{"formula": "dissociation of adsorbed Mo(CH2CHCH2)4 into adsorbed Mo(CH2CHCH2)3(CH2CHCH) and H on H-precovered Mo(110) (11.4 H atoms per nm²)", "case": "1.75 nm² cell", "xc": "r2SCAN+rVV10//rev-vdW-DF2", "remark": "the same calculation in rev-vdW-DF2 missed its lab check on clean surfaces' barriers", "activation barrier from the adsorbed reactant [eV]": 0.38}
{"formula": "the reaction CO2* → CO* + O* on Rh(211) precovered with 7.5 O per nm²", "case": "1.07 nm² cell", "xc": "r2SCAN+rVV10//rev-vdW-DF2", "remark": "the same calculation in rev-vdW-DF2 missed its lab check on clean surfaces' barriers; the barrier may be too high, as the path starts above the reactants' lowest state; the layer rearranges into a higher form than its reference, and a lower one may exist; the slab's lower magnetic state isn't used", "activation barrier from the adsorbed reactant [eV]": 1.02, "reverse activation barrier from the separately adsorbed products [eV]": 0.60, "energy of the transition state relative to the gas-phase reactant [eV]": 0.62}
{"formula": "SiH3CH3* dissociation to SiH2CH3* + H* on the (111) face of Si-terminated CoSi2 carrying 5.4 CH3 per nm²", "case": "1.12 nm² cell", "xc": "optB88-vdW//rev-vdW-DF2", "remark": "the same calculation in rev-vdW-DF2 missed its lab check on clean surfaces' barriers; the surface itself rearranges; DFT didn't follow the whole path", "activation barrier from the adsorbed reactant [eV]": 0.46, "reverse activation barrier from the separately adsorbed products [eV]": 1.32, "energy of the transition state relative to the gas-phase reactant [eV]": 0.01}
{"formula": "Ni(CO)3* dissociation to Ni(CO)2* + CO* on NiAl(100)-Al", "xc": "r2SCAN+rVV10//rev-vdW-DF2", "remark": "the same calculation in rev-vdW-DF2 missed its lab check; the top lies below the separated reactants or products", "activation barrier from the adsorbed reactant [eV]": -0.01}
{"formula": "elementary step Ni(PF3)4* → Ni(PF3)3* + PF3* on the Ni/Si termination of NiSi(111) in the presence of 2.6 preadsorbed Si atoms/nm²", "case": "1.54 nm² cell", "xc": "optB88-vdW//rev-vdW-DF2", "remark": "the same calculation in rev-vdW-DF2 missed its lab check on clean surfaces' barriers", "activation barrier from the adsorbed reactant [eV]": 0.91, "energy of the transition state relative to the gas-phase reactant [eV]": 0.16}
{"formula": "reaction NiCp(NO)* → Ni(Cp)* + NO* on Si-terminated NiSi2(111) precovered with 5.2 CH3 per nm²", "case": "1.15 nm² cell", "xc": "RPBE//rev-vdW-DF2", "remark": "the reactant is unbound in this method, so this means little", "activation barrier from the adsorbed reactant [eV]": 0.45}
{"formula": "reaction Ru(CH2CHCHCH2)(PhEt)* → Ru(CH2CHCCH2)(PhEt)* + H* on Ru(10-15) precovered with 5.9 CO per nm²", "case": "1.69 nm² cell, PhEt: ethylbenzene", "xc": "rev-vdW-DF2", "remark": "this method missed its lab check on clean surfaces' barriers; an adsorbed state may be short-lived", "activation barrier from the adsorbed reactant [eV]": 0.68}
{"formula": "the reaction CH3CHCH2* → CH2CHCH2* + H* on N/Ti-terminated TiN(100)", "xc": "optB88-vdW//rev-vdW-DF2", "remark": "the same calculation in rev-vdW-DF2 missed its lab check", "activation barrier from the adsorbed reactant [eV]": 1.17, "energy of the transition state relative to the gas-phase reactant [eV]": 0.55}
{"formula": "elementary step Al(C2H5)3F* → Al(C2H5)2F* + C2H5* on the Al-terminated D0₂₃-ZrAl3(110) slab", "xc": "rev-vdW-DF2", "remark": "this method missed its lab check", "activation barrier from the adsorbed reactant [eV]": 0.54}
{"formula": "the reaction Ti(CH3)Cl3* → Ti(CH3)Cl2* + Cl* on Si-terminated C54-TiSi2(111) precovered with 5.9 I per nm²", "case": "1.36 nm² cell", "xc": "rev-vdW-DF2", "remark": "this method missed its lab check on clean surfaces' barriers; an adsorbed state may be short-lived; the layer has a lower arrangement that the search missed", "activation barrier from the adsorbed reactant [eV]": 0.38}
{"formula": "SiClF3* → SiF3* + Cl* on F-precovered, Si-terminated tetragonal WSi2(112) (9.6 F/nm²)", "case": "1.24 nm² cell", "xc": "r2SCAN+rVV10//rev-vdW-DF2", "remark": "the same calculation in rev-vdW-DF2 missed its lab check on clean surfaces' barriers; the surface itself rearranges; the barrier may be too high, as the path starts above the reactants' lowest state; the layer rearranges into a higher form than its reference, and a lower one may exist; may include a further rebuilding of the surface", "activation barrier from the adsorbed reactant [eV]": 2.30}
{"formula": "surface reaction Ni(CH3N(CH3)CH2CHN(CH3)CH3)_ads → Ni_ads + CH3N(CH3)CH2CHN(CH3)CH3_ads on Ni(111)", "xc": "r2SCAN+rVV10//rev-vdW-DF2", "remark": "the same calculation in rev-vdW-DF2 missed its lab check", "activation barrier from the adsorbed reactant [eV]": 0.75}
{"formula": "the reaction SiH3N(CH3)2* → N(CH3)2* + SiH3* on Co/Si-terminated CoSi(100) precovered with 1.9 (EtCp) per nm²", "case": "1.56 nm² cell", "xc": "r2SCAN+rVV10//rev-vdW-DF2", "remark": "the same calculation in rev-vdW-DF2 missed its lab check on clean surfaces' barriers; an adsorbed state may be short-lived; it may split as it lands; the energy of spin polarization is rev-vdW-DF2's; only an estimate, as no saddle converged; the slab's lower magnetic state isn't used", "activation barrier from the adsorbed reactant [eV]": 1.00}
{"formula": "Cu(hfac)(cod)(ads) → Cu(cyclo[CH2CH2CHCHCH2CHCHCH])(hfac)(ads) + H(ads) on Al-terminated θ-CuAl2(001) bearing 1.6 CH3CH(CH2)CH3 per square nanometre", "case": "1.83 nm² cell, cod: 1,5-cyclooctadiene, hfac: hexafluoroacetylacetonate", "xc": "rev-vdW-DF2", "remark": "this method missed its lab check on clean surfaces' barriers; the surface itself rearranges; an adsorbed state may be short-lived; it may split as it lands; the layer has a lower arrangement that the search missed", "activation barrier from the adsorbed reactant [eV]": 1.46}
{"formula": "reaction Ir(Me-amd)(CO)2* → Ir(Me-amd)(CO)* + CO* on Ir(111) precovered with 7.4 O per nm²", "case": "1.61 nm² cell, Me-amd: N,N'-dimethylacetamidinate", "xc": "RPBE//rev-vdW-DF2", "remark": "the barrier may be too high, as the path starts above the reactants' lowest state; the reactant is unbound in this method, so this means little", "activation barrier from the adsorbed reactant [eV]": 0.66}
{"formula": "SiHCl3* dissociation into SiCl3* and H* on Si-terminated Mo3Si(110) with 8.9 preadsorbed Cl atoms per nm²", "case": "1.35 nm² cell", "xc": "optB88-vdW//rev-vdW-DF2", "remark": "the same calculation in rev-vdW-DF2 missed its lab check on clean surfaces' barriers; the layer rearranges into a higher form than its reference, and a lower one may exist; DFT didn't follow the whole path", "activation barrier from the adsorbed reactant [eV]": 2.83, "energy of the transition state relative to the gas-phase reactant [eV]": 2.44}
{"formula": "the reaction SiHF3* → SiF3* + H* on Si-terminated HfSi(210) (axes b < c < a)", "xc": "r2SCAN+rVV10//rev-vdW-DF2", "remark": "the same calculation in rev-vdW-DF2 missed its lab check", "activation barrier from the adsorbed reactant [eV]": 0.19, "energy of the transition state relative to the gas-phase reactant [eV]": -1.01}
{"formula": "reaction Ti(CH3CH(CH2)O)(CH3CH(CH3)O)* → Ti(CH3CH(CH3)O)* + CH3CH(CH2)O* on Si/Ti-terminated Ti5Si3(0001)", "xc": "r2SCAN+rVV10//rev-vdW-DF2", "remark": "the same calculation in rev-vdW-DF2 missed its lab check; run without spin, with rev-vdW-DF2's change with spin added; the program warned about an electronic state", "activation barrier from the adsorbed reactant [eV]": 1.76}
{"formula": "elementary step Al(CH3)F2* + * → AlF2* + CH3* on Pt(111)", "xc": "r2SCAN+rVV10//rev-vdW-DF2", "remark": "the same calculation in rev-vdW-DF2 missed its lab check; a bond is so stretched that an adsorbate may be little more than its pieces", "activation barrier from the adsorbed reactant [eV]": 0.10}
{"formula": "RuO4* dissociation to RuO3* + O* on the Ru/Si termination of CsCl-type RuSi(110), I-precovered at 4.1 nm⁻²", "case": "0.97 nm² cell", "xc": "optB88-vdW//rev-vdW-DF2", "remark": "the same calculation in rev-vdW-DF2 missed its lab check on clean surfaces' barriers; the surface itself rearranges; the layer rearranges into a higher form than its reference, and a lower one may exist; an earlier saddle may be higher; the top lies below the separated reactants or products", "activation barrier from the adsorbed reactant [eV]": -0.13, "energy of the transition state relative to the gas-phase reactant [eV]": -4.29, "energy of the transition state less that on the clean surface, both relative to the gas [eV]": -0.10}
{"formula": "the reaction Mo(CH3NCH2)(N(CH3)2)3* → Mo(N(CH3)2)3* + CH3NCH2* on Mo/Si-terminated tetragonal MoSi2(110)", "xc": "rev-vdW-DF2", "remark": "this method missed its lab check", "activation barrier from the adsorbed reactant [eV]": 1.00}
{"formula": "elementary reaction HMe-amd* → Me-amd* + H* at the Al/Ru-terminated (110) face of RuAl", "case": "HMe-amd: N,N'-dimethylacetamidine, Me-amd: N,N'-dimethylacetamidinate", "xc": "rev-vdW-DF2", "remark": "this method missed its lab check", "activation barrier from the adsorbed reactant [eV]": 0.87, "energy of the transition state relative to the gas-phase reactant [eV]": -1.19}
{"formula": "elementary step AlH(CH3)2* → AlH(CH3)* + CH3* on Al3Sc(111) (Al/Sc termination) precovered with 8.6 Cl per nm²", "case": "1.16 nm² cell", "xc": "optB88-vdW//rev-vdW-DF2", "remark": "the same calculation in rev-vdW-DF2 missed its lab check on clean surfaces' barriers", "activation barrier from the adsorbed reactant [eV]": 1.25}
{"formula": "Ni(CH3N(CH3)CH2C(CH3)O)* → Ni* + CH3N(CH3)CH2C(CH3)O* on the Al-terminated Ni2Al3(10-11) surface", "xc": "r2SCAN+rVV10//rev-vdW-DF2", "remark": "the same calculation in rev-vdW-DF2 missed its lab check; the saddle has no imaginary mode on a rigid slab; an earlier saddle may be higher", "activation barrier from the adsorbed reactant [eV]": 0.85}